MGGAC gives Rb₄WO₅ (I4) a calculated smallest direct gap of 3.732 eV. r²SCAN predicts that CoAg4Cu3 (Pm) has a calculated band gap of 0.00 eV.